Calculated properties

Ru (P63/mmc, No. 194), substitutional-interstitial W-N pair (W on the Ru site), supercell, N_sites = 96 by r²SCAN => W-N distance (in the most stable configuration found) 2.02 Å